Formula  Symmetry  Case  Theory  Computed energy gap [eV]  measured
SnGeSiO6  P2  -  LDA  2.61  -
InScSTe2  -  sheet, +1% biaxial strain in its plane  HSE06  0.93  -
SnGe3  C2/m  -  WC  0.00  -
Al2ScBN4  Pm  -  revTPSS  2.14  -
InBP2  P-4m2  -  PBE  0.17  -
TiPbO3  P4mm  ε_biax = +3.6% in the (100) plane, all other strains zero  HSE06  2.87  -
cubic SnCsBr3  Pm-3m  [110] axis strained uniaxially by +2%  WC  0.55  -
MgO  -  ε_biax = +1.6% in the (111) plane, all other strains zero  GW (G0W0@PBE)  6.44  unstrained MgO (Fm-3m): band gap = 7.7 eV (direct, optical)